Formula, System, Method, Remark, Result
bare Mo(110), "reaction MoCl5 → MoCl4* + Cl* at a full inhibitor layer of aniline (bound by aniline → C6H6N* + ½ H2; 2.6 per nm²), 1.54 nm² cell, gas at 10 Pa", transition-state theory on r²SCAN+rVV10, "not checked against measurements; each molecule is taken to wait as the bound ion; from a constrained structure, not a true saddle; the adsorbed precursor is ionized, so this holds only at about one per cell; the inhibitors move aside, over an unknown barrier; the top may be a constrained point on the way into the layer; with estimated vibrations", "log10 A (s⁻¹), reaction from the adsorbed state, 400 °C 12.0; decadic logarithm of the rate coefficient in s⁻¹ for reaction out of the adsorbed state at 400 °C -6.6"
amorphous HfO2 with 6.7 OH per nm², "reaction O-[C3H9Si]* + HfCp2Cl2 → O-Hf(C5H5)2Cl* + [C3H9Si]Cl (HfCp2Cl2 = dichlorobis(cyclopentadienyl)hafnium) at a full inhibitor layer of (dimethylamino)trimethylsilane (bound by SiMe3(NMe2) + H* → SiC3H9* + C2H7N; 2.5 per nm²), less one molecule per cell,, 1.19 nm² cell, gas at 10 Pa", transition-state theory on r²SCAN+rVV10, not checked against measurements; one patch of a glass that a learned potential made; with estimated vibrations, "log10 A (s⁻¹), reaction from the adsorbed state, 250 °C 13.4; decadic logarithm of the rate coefficient in s⁻¹ for reaction out of the adsorbed state at 250 °C -13.9"
bare Ru(0001), "reaction HfCp(NMe2)3 → Hf(C5H5)(NMe2)2* + NMe2* (HfCp(NMe2)3 = (cyclopentadienyl)tris(dimethylamido)hafnium) at a full inhibitor layer of 1,3-dimethylimidazol-2-ylidene (bound by IMe → C5H7N2* + ½ H2; 3.8 per nm²), less one molecule per cell,, 1.57 nm² cell, gas at 10 Pa", transition-state theory on r²SCAN+rVV10, not checked against measurements; with estimated vibrations, "log10 A (s⁻¹), reaction from the adsorbed state, 250 °C 8.4; decadic logarithm of the rate coefficient in s⁻¹ for reaction out of the adsorbed state at 250 °C -17.8"
bare TiN(100), "reaction MoOF4 → MoF4* + O*, 1.16 nm² cell, gas at 10 Pa", transition-state theory on r²SCAN+rVV10, this method missed its lab check on sticking probabilities; with estimated vibrations, "log10 A (s⁻¹), reaction from the adsorbed state, 250 °C 12.5; decadic logarithm of the rate coefficient in s⁻¹ for reaction out of the adsorbed state at 250 °C -8.0"